First-principles data

With unimolecular rate theory on PBE0-D3(BJ), we obtain for gaseous Pt(PF3)4 (10 Pa mixed with 100 Pa of N2) (remark: the same calculation in ωB97M-V missed its lab check on main-group rates) a log10 of an upper bound on the total one-step unimolecular decomposition rate in s⁻¹ (100 °C) of 3.3.